compound; symmetry; system; method; remark; result
Al2B3N5; R3m; -; DD-RSH-CAM; -; theoretical smallest valence-to-conduction band gap at the same k-point 6.104 eV
Ag3TaS2Te2; C2; -; mBEEF; doubtful; CBM effective mass 0.41 m_e
Mg4PdGa; I422; -; HSE06; -; volume 19.4 Å³/atom
ordered GaTe0.5S0.5; C2/m; -; rVV10; -; K0 28 GPa
MnFeAl; P4/nmm; -; LDA; doubtful; E_form -0.29 eV/atom
Fr5CuO2Po; P4/mmm; +1% uniaxial strain along [110]; v2-sregTM; doubtful: the gap is so narrow that the bands may be crossed or inverted; theoretical bandgap 0.06 eV
KAg3Se2; P-3m1; -; PET-MAD-S 1.6 (machine-learned potential); -; "G_Hill 8.56 GPa; polycrystalline Young's modulus (Hill) 21.76 GPa; elastic stiffness c11 33.43 GPa; elastic stiffness c12 15.09 GPa; elastic stiffness c13 11.05 GPa; elastic stiffness c33 15.38 GPa"
Sc2Te3; R-3c; -; LDA; -; K0 56 GPa
Ni2ZnSb; Fm-3m; -; BEEF-vdW; -; "N(E) within ~0.2 eV of EF 0.380 states/eV per atom; mean carrier speed at the Fermi energy 6.504 10⁵ m/s"
Ca2RuIrGaSi; Pmm2; -; PET-MAD-S 1.6 (machine-learned potential); -; "frequency of the highest optical mode at Γ in the computed cell 393.3 cm^-1; ΔH_mix relative to Ca2Ir2GaSi (P4mm) and Ca2Ru2GaSi (P4mm) -14.70 meV atom⁻¹"
LaMn2Al2C; P4/mmm; -; SCAN+rVV10; -; "N(E) within ~0.4 eV of EF 0.433 states/eV per atom; spin polarisation of the electronic states near the Fermi level 22.49 %; maximum spin magnetic moment on a single atom 2.999 μB"
InGaZnO4; R3m; -; LDA; -; volume 11.4 Å³/atom
TiTaNbC3; P4mm; on the lattice of VTaNbC3; PBEsol; -; bulk resistivity at room temperature 16.4 micro-ohm cm
WZr2TiN4; Pmm2; -; MS2; -; volume 10.8 Å³/atom
SrLa3Zn2; P4/mmm; -; HSE03+SOC; -; theoretical bandgap 0.00 eV
LaPdGeC; P4/nmm; -; r2SCAN; -; volume 18.4 Å³/atom